BiRhRuO6 (space group Cc, no. 9) by r2SCAN+rVV10 → net magnetic moment μ 0.00 μB/atom